Computed values

Bi5SbWO12 (P1), +1.5% biaxial strain in the (010) plane; r2SCAN; lowest optical phonon frequency at Γ (imaginary shown as negative) 58.53 cm-1; ε_∞ (isotropic average) 5.709; mean long-wavelength refractive index 2.389
VMnGa (I4mm), +0.75% uniaxial strain along [001]; r2SCAN; lowest optical phonon frequency at Γ (imaginary shown as negative) 194.1 cm-1
PtCdAg2 (#99); PBEsol+SOC; density of states within about 0.2 eV of the Fermi energy 0.297 states/eV per atom; average Fermi velocity 9.519 10⁵ m/s
InB4P4Sb (I-4); HISS; calculated energy gap 2.01 eV
Sr2HfS4 (#55), -0.5% strain applied along the [010] axis; r2SCAN+D3(BJ); ε_∞ (isotropic average) 5.396; mean long-wavelength refractive index 2.323
LaSc3S4 (Pm-3m), +1.5% biaxial strain in the (001) plane, other dimensions held; r2SCAN; ⟨d_NN⟩ 2.722 Å; minimum first-shell distance around S 2.722 Å; d_max from S to its first coordination shell 2.763 Å
Pt2CuAl (#65); PET-MAD-S 1.6 (machine-learned potential); ΔH_f -0.72 eV per atom
CuHg2GaS4 (#82); HSE06; mean atomic volume 22.2 Å^3/atom